pseudomorphic Rh on bare cubic TaN(100) | r²SCAN+rVV10 | biaxial misfit strain (positive if stretched) (against its own fcc (100)) 15.8 % | biaxial misfit strain (positive if stretched) (against bcc (100) at the same volume per atom) 3.2 %
polar orthorhombic Hf<sub>0.5</sub>Zr<sub>0.5</sub>O<sub>2</sub> (space group 29) with cation-site Fe at 6.25% and compensating O vacancies on 1.56% of the O sublattice, stress-free, one quasi-random Hf15Zr15Fe2O63 cell, uniform polarization reversal with oxygen crossing the cation planes, through Pbcm | DFT (PBEsol) (remark: not checked against measurements) | switching barrier 135.3 meV per formula unit | energy of the reversed state relative to the start, with the dopants left in place 4.2 meV per formula unit | spontaneous polarization (half the charge switched along c) 68.0 μC/cm²
NiCl<sub>2</sub>(10-14) with an extra NiCl<sub>2</sub> formula unit, reaction Ni(acac)* + Cl* → NiCl(acac)(g) at the added Ni atom (originally bonded to 4 Cl), 1.44 nm² cell | RPBE//r²SCAN+rVV10 (remark: not checked against measurements) | desorption energy of the etch product 0.28 eV
non-crystalline Al<sub>2</sub>O<sub>3</sub> with 7.2 surface OH groups per square nanometer, reaction O-[C4H12NSi]* + AlMe2(OiPr) → O-AlMe(OiPr)* + [C4H12NSi]Me (AlMe2(OiPr) = isopropoxodimethylaluminium) at a full inhibitor layer of bis(dimethylamino)dimethylsilane (bound by SiMe2(NMe2)2 + H* → SiC4H12N* + C2H7N; 1.8 per nm²), less one molecule per cell,, 1.11 nm² cell | ωB97M-V//r²SCAN+rVV10 (remark: not checked against measurements; one patch of a glass that a learned potential made; other bonds change too; the slab has a lower form) | reaction energy (from the separated reactants to the adsorbed products) -2.02 eV | reaction energy (from the separated reactants to the separated products) -1.00 eV
amorphous MoO<sub>3</sub> with an OH density of 4.1 nm⁻², as a model of native Mo oxide, reaction O-H* + MoOF4 → O-MoF4(OH)*, 1.46 nm² cell | optB88-vdW//r²SCAN+rVV10 (remark: r2SCAN+rVV10 missed its lab check on barriers; from a constrained structure, not a true saddle; one patch of a glass that a learned potential made) | activation barrier (from the adsorbed state) 0.85 eV | transition-state energy (relative to the separated reactants) -0.15 eV
the gas-phase reaction [CdMe2]2 → 2 CdMe2 | r²SCAN-D4//PBE0-D3(BJ) (remark: not checked against measurements; the dimer is a loose pair) | dissociation enthalpy at 298 K 14.4 kJ/mol
4H-SiC in P63mc, Te on C's site, on the 2a site with 4 Si neighbours at a mean 1.89 Å, with the pure elements as reservoirs | HSE06 hybrid DFT (remark: a lower state may be missing; not checked against measurements) | formation energy with Fermi level in mid gap 6.64 eV | most stable charge with Fermi level in mid gap 2 e | formation energy with Fermi level at valence band top (charge +2) 3.50 eV
SiO<sub>2</sub>/Si(001) (model 2), Si atom (bonded to 2 O at 1.64 Å and 2 Si at 2.43 to 2.44 Å; 0.8 Å into the Si from the interface) in a stack | HSE06 hybrid DFT (remark: one small model of the interface) | intrinsic-atomic-orbital (IAO) charge of Si (ground state) 1.07 e
isolated neutral Y–Tl atom pair, lowest electronic state found, the interaction energy over the bare nuclei's repulsion | scalar-relativistic r²SCAN (remark: not checked against measurements) | screening function (0.8 Å apart) 0.0126 | screening function (0.9 Å apart) 0.00869 | screening function (1 Å apart) 0.00609
gaseous PbF | PBE0-D3(BJ) (remark: spin-orbit coupling is treated only roughly) | Pb-F distance (centre to ligand) 2.052 Å | intrinsic atomic orbital charge on the central Pb 0.62 e | Bader charge on the central Pb 0.72 e
tantalum monocarbide in Fm-3m, #225, Ru<sub>Ta</sub> defect | r2SCAN meta-GGA (remark: not checked against measurements) | solution energy (against bulk Ru and bulk Ta) 3.15 eV
Os<sub>2</sub>Al<sub>3</sub> in I4/mmm, #139, 0.2 at.% excess Al | PBEsol + dilute-defect thermodynamics (remark: the same calculation in r2SCAN missed its lab check on diffusion in compounds; uses lower magnetic states in which it wasn't relaxed) | effective activation energy at 300 °C of diffusion by the Al vacancy, formation plus migration (along c) 5.05 eV
Ga-Zn-O in the amorphous phase (Ga:Zn at. ratio 2:1), Ga atom (neighbours O at 1.86, 1.90 and 1.99 Å; H at 1.57 Å; nearest metal Ga at 3.06 Å; 1.57 Å from the defect) at an O vacancy holding two H (charge 0; as two H on metals; the missing O was bonded to 3 Ga; nearest metals Ga at 1.6 Å, Ga at 2.2 Å, Ga at 3.1 Å, Zn at 3.2 Å and Ga at 3.3 Å) | HSE06 on r²SCAN geometries (remark: such values missed their lab check; a learned potential made the glass) | quadrupole coupling C_Q of ⁷¹Ga -22.1 MHz | field-gradient asymmetry η 0.85
hydroxylated monoclinic ZrO<sub>2</sub>(-111) with 4.5×10¹⁴ cm⁻² bridging OH groups, reaction OH* + aniline → NHPh* + H2O (surface group's replacement), 1.33 nm² cell | HSE06-D3(BJ)//r²SCAN+rVV10 (remark: not checked against measurements; the barrier may be largely the molecule's release from another site; the product isn't quite the equation's) | activation barrier (from the adsorbed state) 0.19 eV | transition-state energy (relative to the separated reactants) -1.37 eV | reverse barrier (from the adsorbed products) 0.03 eV | overall barrier (largest rise from any state to a later one, desorption included) 1.38 eV
the gas-phase dissociative electron attachment e⁻ + ScCl2(OEt) → ScCl(OEt)⁻ + Cl | r²SCAN-D4//ωB97X-D3(BJ) (remark: not checked against measurements) | thermochemical threshold energy at 0 K 4.37 eV
WC in P-6m2, interstitial Co | r2SCAN meta-GGA | Bader charge of Co -0.30 e | magnetic moment of Co 0.0 μB | relaxation volume 12.9 Å³ | shortest Co-C distance 1.83 Å | shortest Co-W distance 2.32 Å